Calculated properties

Crystal	Space group	System	Method	Remark	Result
tetragonal strontium titanium trioxide	No. 140	Cd_Ti, charge -1, spin 1/2, about C1 symmetry, nucleus: O with 2 Ti at 1.89 to 2.06 Å and 2 Sr at 2.72 to 2.74 Å, 2.69 Å from the atom with the most spin	HSE06 hybrid DFT	this charge is never the stable one; some of the distortion may be the host's own	¹⁷O A_iso -8.64 MHz; uniaxial hyperfine constant b of the oxygen-17 nucleus (A∥ = a + 2b) -8.11 MHz; ∫(ρ↑ − ρ↓) dV over the atom's Voronoi cell 0.048 electrons; s contribution to the site's PAW-sphere spin magnetisation 0.001 electrons; integrated p spin density inside the atomic PAW sphere 0.043 electrons
bare Cu2O(111)	-	reaction AlMe3 → AlMe2* + Me* (dissociative adsorption), 1.24 nm² cell	r2SCAN+rVV10	the reference surface relaxed to a lower form	ZPVE correction to the reaction energy from separated reactants to the product -0.01 eV
amorphous In-Zn mixed oxide with a molar In-to-Zn ratio of 1:2	-	O atom (bonded to 2 In and 2 Zn at 2.01 to 2.17 Å), defect-free, quenched sample 6	LAK on r2SCAN geometries	such values missed their lab check; a learned potential made the glass	¹⁷O NMR quadrupolar coupling parameter C_Q -1.15 MHz
gaseous Mg(tBu)2	-	name: bis(tert-butyl)magnesium	binary-encounter-Bethe (BEB) theory on G0W0 levels//ωB97X-D3(BJ)	not checked against measurements	total ionisation cross section σ_ion for 50 eV electrons 27.1 Å²; total ionisation cross section σ_ion for 70 eV electrons 28.1 Å²; total ionisation cross section σ_ion for 100 eV electrons 26.7 Å²; total ionisation cross section σ_ion for 200 eV electrons 20.6 Å²; total ionisation cross section σ_ion for 500 eV electrons 11.8 Å²; total ionisation cross section σ_ion for 1000 eV electrons 7.07 Å²
anatase-phase TiO2 in which 2 Y and 1 Mo replace Ti atoms in a cell of 16 formula units	-	lowest arrangement found, stress-free, space group P1, the ideal anatase cell's axes a ≤ b, single domain at 0 K and fixed strain	DFT-LDA	the same calculation in r2SCAN+rVV10 missed its lab check; seems to include a switch that may be irreversible; the cell is polar, so this may be a frozen ferroelectric's response	b-axis relative permittivity between −1 and +1 MV/cm 76.5; ΔP_b at 1 MV/cm (stiffer polarity) 4.17 μC/cm²; charged energy density for a b-axis field of 1 MV/cm with the dielectrically stiffer polarity 2.05 J/cm³; induced polarization along b at 1 MV/cm for the field polarity with the larger response 9.21 μC/cm²; ESD at 1 MV/cm along b (softer bias polarity) 2.62 J/cm³
α-quartz silicon(IV) oxide	-	As_Si-Sn_Si, charge 0, spin 1/2, about C1 symmetry, nucleus: Si with 4 O at 1.61 to 1.62 Å, 3.15 Å from the atom with the most spin	HSE06 hybrid DFT	this charge is never the stable one; the isotropic part lacks core polarization	eigenvalue of A(²⁹Si) closest to zero -17.1 MHz; middle principal silicon-29 HFC value by magnitude -17.2 MHz; largest-magnitude principal value of the ²⁹Si hyperfine tensor -26.3 MHz
added sulfur atom in amorphous Ti37Al27C36	-	in one cell, at the highest saddle of the easiest endless path, with nearby atoms Al 2.23, Al 2.33, Al 2.36, Ti 2.39, Ti 2.66 Å away, without zero-point energy	PBEsol on rescaled r2SCAN geometries	not checked against measurements; for H in metallic glasses such barriers are mostly above the measured ones; a learned potential made the glass	permeation activation energy (per atom, referenced to gas-phase triplet S2) -0.19 eV
Al(acac)I2 adsorbate on Al-terminated NiAl(100)	-	acac: acetylacetonate	detailed balance with unit sticking on rev-vdW-DF2	this method missed its lab check on binding energies	log10 k_des (s⁻¹) at 200 °C -20.3; log10 k_des (s⁻¹) at 300 °C -13.4; log10 k_des (s⁻¹) at 400 °C -8.6
zinc-blende boron monophosphide	No. 216	Ge_B, charge +1	HSE06 (partly with r2SCAN force constants) + T-matrix	not checked against measurements; from a small supercell, whose images affect the defect strongly	lowest resonance frequency of phonon scattering from scattering phase shifts, sharp and broad resonances alike 5.1 THz
elemental silicon (Si)	-	Au_Si-Cr_i, charge 0, spin 3/2, about C3v symmetry, nucleus: Si with 4 Si at 2.36 to 2.42 Å and 1 Cr at 2.75 Å, 2.75 Å from the atom with the most spin, mean of 3 alike	r2SCAN on HSE06 geometries	may be spin-contaminated; sensitive to the k-mesh; the isotropic part lacks core polarization	²⁹Si isotropic hyperfine coupling constant 2.75 MHz; anisotropic HF interaction constant b for ²⁹Si (defined by A∥ = a + 2b) -2.22 MHz
H2O2-mediated oxidation of the silicon model compound SiH(SiH3)2–H at the Si–H bond in aqueous solution	-	6 further explicit waters, etchant at 1 mol/L, multistep oxidation	PBE0-D3(BJ)/SMD//B3LYP-D4	this method missed its lab check	ΔG‡ at 25 °C (maximum rise in G from the reactants or any prior minimum) 132.2 kJ mol⁻¹; base-10 logarithm of the per-bond Eyring rate in s⁻¹ at 25 °C and an etchant concentration of 1 mol L⁻¹ -10.4
hydroxylated monoclinic HfO2(001) surface (7.6 bridging OH/nm²)	-	surface Hf atom (bonded to 6 O, and to N of the adsorbate; 0.9 Å below the adsorbate-free surface's top heavy atom) beside the adsorbed product of the step O-H* + O-Hf(NMe2)3* → (O)2Hf(NMe2)2* + HNMe2 (earlier: Hf(NMe2)4 binds at O-H and loses NMe2 as HNMe2), coverage 0.95 per nm²	r2SCAN+rVV10	the product may have lower forms	minimum Hf–O bond length 2.00 Å; length of the longest hafnium–oxygen bond 2.36 Å; Hf–N(ads) bond length 2.35 Å
platinum dialuminide (PtAl2)	No. 225	Ni_Pt, rich limits set by the pure elements or spontaneous vacancies, ignoring other compounds	RPBE on r2SCAN geometries	not checked against measurements	dissolution energy of Ni from bulk Ni (Pt-rich) 1.41 eV; dissolution energy of Ni from bulk Ni (Al-rich) -1.23 eV
reaction ScCp2Cl(g) + 10 SiHCl3(g) → ScSi(s) + 6 SiCl4(g) + 3 SiCl2(g) + 5 C2H2(g) + 9/2 H2(g) + HCl(g)	-	-	optB88-vdW//rev-vdW-DF2	this method missed its lab check, putting depositions too far uphill	reaction energy (electronic) 17.51 eV; Gibbs free energy change at 200 °C for gaseous reactants and products each at 1 bar 11.08 eV; Gibbs free energy change at 300 °C for gaseous reactants and products each at 1 bar 9.90 eV; Gibbs free energy change at 400 °C for gaseous reactants and products each at 1 bar 8.72 eV
O_i in the interfacial region of SiO2 on Si(111)	-	0.9 Å into the Si from interface 1, bonded to 2 Si at charge 0, Fermi level at the VBM of Si, against O2 molecules	HSE06 hybrid DFT	one site in one model; the defect moves or rebonds away from this site; not checked against measurements	formation energy, charge state 0 -3.23 eV
surface reaction SiH4* + I* ⟶ SiH3* + HI* over Si-terminated Mo3Si(110) with 5.9 nm⁻² of preadsorbed I	-	1.35 nm² cell	harmonic transition-state theory on r2SCAN+rVV10//rev-vdW-DF2	the same calculation in rev-vdW-DF2 missed its lab check on clean surfaces' barriers	common logarithm of the rate constant of the forward reaction in s⁻¹ per site, at 200 °C and unit coverages -1.1; common logarithm of the rate constant of the forward reaction in s⁻¹ per site, at 300 °C and unit coverages 0.8; common logarithm of the rate constant of the forward reaction in s⁻¹ per site, at 400 °C and unit coverages 2.2